According to optB86b-vdW on r²SCAN geometries, Zn migration by the vacancy mechanism in TiSi2 (Cmcm) (on Si's site, paired with a vacancy of Si, axes a < c < b) (remark: not checked against measurements; activation energies built on it missed their lab check) has a diffusion barrier along [100] of 0.67 eV, an upper bound on the migration barrier within the (010) plane of 0.68 eV, an upper bound on the barrier to 3D long-range migration, Em of 1.88 eV and a peak energy of the highest impurity–vacancy exchange step, measured from the most strongly bound impurity–vacancy pair of 0.55 eV.
At the r2SCAN level, an O atom (bonded to 1 In and 2 Ga at 1.80 to 2.17 Å) in In-Ga-Zn oxide (amorphous, 3:2:1 metal atomic ratio) (pristine structure from quench run 7) (remark: such values missed their lab check; a learned potential made the glass) shows a C_Q(¹⁷O) of 4.28 MHz and an EFG tensor asymmetry of 0.75.
According to transition-state theory on ωB97M-V//r²SCAN+rVV10, the reaction O-H* + ZnEt2 → O-ZnEt* + C2H6 (first ligand exchange) on GaAs(110) surface terminated by one OH per top-layer Ga and one H per top-layer As (1.35 nm² surface cell) (remark: r2SCAN+rVV10 missed its lab check on barriers) has a log10 of the reaction rate per free site in s⁻¹ from the gas at 1 Torr and 100 °C of -0.7, a log10 of the reaction rate per free site in s⁻¹ from the gas at 1 Torr and 200 °C of -0.7, a log10 of the reaction rate per free site in s⁻¹ from the gas at 1 Torr and 300 °C of -0.7, a log10 of the reaction rate per free site in s⁻¹ from the gas at 1 Torr and 400 °C of -0.7, a log10 k (s⁻¹) for barrier crossing from the adsorbed state, 100 °C of 1.1 and a log10 k (s⁻¹) for barrier crossing from the adsorbed state, 200 °C of 3.4.
According to PBEsol ΔSCF on r²SCAN+rVV10 geometries, a Cl atom (bonded to 2 In of the surface) of reacted Cl2 (split into Cl (on O) and Cl (on In)) on bare bixbyite In2O3(111) (coverage 0.56 per nm²) (remark: its lab check passed, but had no case like this; other products may be lower) has a Cl 2p3/2 core ionization energy (relative to the vacuum level of the surface with no adsorbate, calibrated using one experimental peak) of 203.54 eV.
At the HSE06 level, the N_O-Ta_Hf complex in ordered Hf0.5Zr0.5O2 (Pc, #7) (polar orthorhombic phase, Hf and Zr in alternate (001) planes, charge -1, spin 1/2, on the O site with 2 Hf and 2 Zr at a mean 2.19 Å, about C1 symmetry, nucleus: Ta with 1 N at 2.03 Å and 6 O at 2.06 to 2.35 Å, part of the defect and with the most spin) (remark: transition-metal guests' couplings missed their lab check; much of the isotropic part may be the PAW potential's error; the PAW potential made test molecules' isotropic parts too large; the orbital term is left out, and may be large; the isotropic part lacks core polarization; in a test radical the isotropic part was over 25% off the all-electron value) shows a ¹⁸¹Ta isotropic hyperfine constant a of -421 MHz.
According to r2SCAN, interstitial vanadium diffusion in iridium oxide (IrO2) (P4_2/mnm, #136) (remark: not checked against measurements) has a diffusion barrier along [001] of 0.13 eV, an activation energy for migration in three dimensions of 1.84 eV and a highest saddle-point energy along the V diffusion path relative to bulk V of -0.58 eV.
At the r2SCAN level, an In atom (neighbours O at 2.07, 2.10, 2.11, 2.23, 2.41 and 2.54 Å; nearest metal In at 3.13 Å; 5.54 Å from the defect) at an O vacancy holding one H (charge 0; as H on metal; the missing O was bonded to 3 In; nearest metals In at 2.3 Å, In at 2.3 Å, In at 3.0 Å, Zn at 3.2 Å and Ga at 3.2 Å) in low-density a-InGaZnO4 (ρ = 4.75 g/cm³) (remark: a learned potential made the glass; this form is never the stable one in HSE06) shows a local s spin magnetization inside the PAW sphere of 0.003 electrons, a p-orbital spin population in the atom's PAW sphere of -0.001 electrons and a d-orbital spin population in the atom's PAW sphere of 0.000 electrons.
At the HISS + one-dimensional multiphonon theory with HSE06 coupling level, the Sc_Al-H_i complex in wurtzite AlN (P6_3mc, #186) (spin-polarized, total moment 0 μB at charge state +1 and 1 μB at charge state 0, not the lowest-energy structure but a metastable one at charge state +1) (remark: one charge is never the lowest (negative U); the carrier moves to other atoms on the way, and a lower barrier may exist; one vibration describes it poorly; other routes probably dominate; such values missed their lab check badly, and real capture can be far faster) shows a σn(T = 300 K) for direct multiphonon capture of an electron at a defect of charge +1 of 4.3e-19 cm².
According to rev-vdW-DF2, SiH3N(CH3)2* on PF3-precovered Ni-terminated δ-Ni2Si(100) (cell axes ordered b < a < c, 2.9 PF3 per nm²) (surface cell area 1.05 nm²) (remark: the layer rearranges into a higher form than its reference, and a lower one may exist; an adsorbed state may be short-lived; it may split as it lands) has a q_Bader(ads) of 0.13 e, a ΔΦ (after minus before adsorption) of -0.59 eV and a largest harmonic frequency of the adsorbed species of 3092 1/cm.
At the r2SCAN level, an O atom (neighbours Ga at 1.81 Å (which has 4 O), Ga at 1.90 Å (5 O), In at 2.08 Å (5 O)) in amorphous oxide of In and Ga in the atomic ratio 1:2 (pristine structure from quench run 8) (remark: not checked against measurements; a learned potential made the glass) shows an initial-state O 1s core-level shift (CLS) from the mean O binding energy in the defect-free film of -0.23 eV.
According to r2SCAN, MgZnO2 in space group Pmc2₁ with 1.56% F substitution on the O sublattice, 6.6×10²⁰ cm⁻³ (ordered alloy, periodic array of neutral dopants, site beside 2 Mg and 2 Zn, at the undoped r2SCAN lattice, site symmetry m) (remark: not checked against measurements; another form is close in energy, and other methods may prefer it) has an εa, dopant-induced strain along a with the cell relaxed of 0.165 %, a free-cell lattice strain along b of 0.182 %, a relative change in lattice parameter c on relaxing the cell of 0.199 %, a linear lattice strain per unit dopant concentration of 2.75 Å3 and a calculated ΔEg from dopant-induced strain only of -0.018 eV.
According to HSE06 on r²SCAN+rVV10 geometries, layered hexagonal (held flat) ZnO with Na on 16.7% of the cation sites and Ga on 16.7% of the cation sites (stress-free, one quasi-random Zn32Na8Ga8O48 cell) (remark: not checked against measurements) has an energy difference from the wurtzite phase, E − E_wurtzite of 89.8 meV per formula unit.
At the PBEsol level, the Sc_B-V_B complex in c-BN (most stable configuration on the diffusion path) (remark: not checked against measurements) shows a minimum principal component of the elastic dipole tensor, charge state -3, Fermi level at the valence band maximum (positive for expansion) of 18.3 eV, a P2 (principal elastic dipole components ordered P1 ≤ P2 ≤ P3, positive = expansive), q = -3, EF = E_VBM of 41.5 eV and a P_max(q = -3, EF = E_VBM), largest eigenvalue of the elastic dipole tensor (positive = expansion) of 50.5 eV.
According to r2SCAN, the C_As-Te_As complex in zinc-blende AlAs (F-43m, #216) (q = 0) (remark: such values missed their lab check; one k-point can split like atoms by about 0.3 eV) has an initial-state contribution to the As 3d XPS binding-energy shift from the pristine crystal, averaged over 2 atoms 4.4 Å from the defect centre of -0.09 eV, an initial-state contribution to the As 3d XPS binding-energy shift from the pristine crystal, averaged over 4 atoms 5.2 Å from the defect centre of -0.12 eV, an As 3d EB(defective) − EB(pristine) in the initial-state picture for an atom 5.9 Å from the defect centre of -0.13 eV and an As 3d EB(defective) − EB(pristine) in the initial-state picture for an atom 6.1 Å from the defect centre of 0.15 eV.
According to r²SCAN+rVV10, the reaction 1/2 H2(g) → H(surface) on 4H-SiC(000-1) slab whose top C atoms each carry one H, after adsorbing 12.2 H per nm² (0.98 nm² surface cell) (remark: this method missed its lab check on metals; a rebuilt layer, which a real surface needn't reach; on the hexagonally stacked one of this polytype's two terraces) has a mean differential reaction energy over the range from zero to this coverage of 0.08 eV and an interval-averaged reaction energy (coverage from 8.1/nm² to the current coverage) of -0.03 eV.
At the r²SCAN with a full core hole level, an O atom (neighbours Zn at 1.95 Å (which has 4 O), In at 2.11 Å (6 O), In at 2.13 Å (5 O)) in In-Ga-Zn oxide (amorphous, 1:3:6 metal atomic ratio) (no defects, quench #7, broadening = 1 eV, energy calibrated to expt. ZnO peak) (remark: such values missed their lab check; a learned potential made the glass) shows an O K-edge onset energy (σ = 0.25 Mb) of 531.07 eV, a center of gravity of the O K-edge absorption from 528 to 548 eV of 538.20 eV, an E_peak (O K-edge XAS, peak 1 of 3) of 532.6 eV, an O K-edge XAS peak position (peak 2 of 3) of 537.6 eV and an E_peak (O K-edge absorption, peak 3 of 3) of 544.9 eV.
At the PBEsol + Kubo-Greenwood level, randomly placed Os atoms on Si sites in osmium silicide (OsSi) (Pm-3m, #221) (defects on 6.1 out of 100 sites in the crystal or 12% of silicon positions, ferromagnetic start, no atomic motion, orientational average, majority and minority spins conducting in parallel) (remark: spin mixing could raise it; spin-orbit coupling, which is left out, would probably raise it; relaxed without spin) shows a ρ0 of 155 μΩ·cm and a specific residual resistivity of the defects ρ0/c of 25 μΩ cm per % of sites.
According to PBEsol, the band of the symmetric C-H stretch of CH2 bonded to two C (mixed with the C-H stretch of CH2 bonded to two C; one mode per cell) at the reacting site after the step O-H* + Ir(MeCp)(chd) → O-Ir(chd)* + MeCpH (chd = 1,3-cyclohexadiene) on α-cristobalite SiO2(101) with 4.9 single silanols per nm² (1.6 nm² cell) (remark: not checked against measurements; the product may have lower forms) has an out-of-plane IR intensity per cell of 1.5 km/mol.
At the PBEsol level, Zn diffusion along the coincidence interface of Rh(111) with Ti-terminated TiN(111) (matched at 16:13 surface cells, rotated by 13.9°, TiN strained by -0.4% and -0.4%) (remark: the same calculation in r2SCAN missed its lab check; an idealized interface) shows a substitutional Zn energy relative to the most stable Zn site there of 0.00 eV.
At the r²SCAN+rVV10 level, the etch step *GaF3 + HCl(g) → *GaF3-Cl + H (on 1 O), where Cl is shared with Ga (HCl splitting its H-Cl bond) on fluorinated β-Ga2O3(010) (2.9 nm⁻² terminal F, 8.7 nm⁻² bridging F) (1.37 nm² surface cell) (remark: the surface is metastable, as it has a lower form) shows a vacuum-aligned HOMO level of the starting slab of -8.95 eV, an E_LUMO − E_vac of the slab before reaction of -5.68 eV and a change in outward dipole moment per cell from the initial surface to the transition state of -0.28 e Å.
At the r2SCAN level, a Si_La center in A-type La2O3 (spin-polarized, total moment 1 μB at charge state 0 and 0 μB at charge state -1, not the lowest-energy structure but a metastable one at charge state 0) (remark: one charge is never the lowest (negative U); the host also self-traps holes; such barriers missed their lab check, and real ones can be far lower) shows a classical h⁺ capture barrier (CCD curve crossing, q_initial = -1) of 0.64 eV and a non-radiative hole-capture barrier by Marcus theory, starting from charge state -1 of 0.60 eV.
According to RPBE//r²SCAN+rVV10, Co(0001) + 4.8 H/nm² (adsorbed on the bare surface) (0.63 nm² surface cell) (remark: r2SCAN+rVV10 missed its lab check on level shifts) has a φ of 4.79 eV and a modification-induced work function change, ΔΦ of -0.04 eV.
According to LAK with a full core hole on r²SCAN geometries, an O atom (neighbours Ga at 1.81 Å (which has 4 O), Zn at 1.90 Å (4 O), Zn at 2.00 Å (3 O); 3.02 Å from the defect) at an O vacancy (charge 0; the missing O was bonded to 2 In, 1 Ga and 1 Zn; nearest metals Zn at 1.4 Å, In at 1.8 Å, In at 2.3 Å, Ga at 2.7 Å and Ga at 3.8 Å) in In-Ga-Zn oxide (amorphous, 2:3:1 metal atomic ratio) (1 eV smearing, energy calibration from the experimental ZnO peak position) (remark: such values missed their lab check; a learned potential made the glass) has an O K-edge onset energy (σ = 0.25 Mb) of 532.11 eV, a center of gravity of the O K-edge absorption from 528 to 548 eV of 538.60 eV, an E_peak (O K-edge XAS, peak 1 of 3) of 535.5 eV, an O K-edge XAS peak position (peak 2 of 3) of 540.7 eV and an E_peak (O K-edge absorption, peak 3 of 3) of 545.7 eV.
According to RPBE ΔSCF on r²SCAN+rVV10 geometries, an S atom (in F2S; bonded to 2 F, and to Ni of the surface) of reacted SF4 (split into F2S (on Ni) and 2 × F (on Si)) on bare NiSi(010), in the setting Pnma, whose b is the shortest axis (coverage 0.89 per nm²) (remark: its lab check passed, but had no case like this; the thin slab distorts; the surface is metastable, as it has a lower form; other products may be lower) has a S 2p3/2 core-level binding energy relative to EF (calibrated against one experimental peak) of 164.77 eV.